Calculated properties

compound  system  theory  remark  ¹⁷O quadrupolar coupling constant C_Q [MHz]  asymmetry ηQ of the quadrupole coupling tensor
non-crystalline InGaZnO4  O atom (bonded to 1 In, 1 Ga and 1 Zn; 2.71 Å from the defect) at an O vacancy holding two H (charge 0; as two H on metals; the missing O was bonded to 1 In, 1 Ga and 1 Zn; nearest metals Ga at 1.9 Å, Zn at 2.3 Å, In at 2.5 Å, Ga at 2.8 Å and Ga at 3.1 Å)  r²SCAN  such values missed their lab check; a learned potential made the glass; includes a lasting rearrangement of the glass  5.95  0.62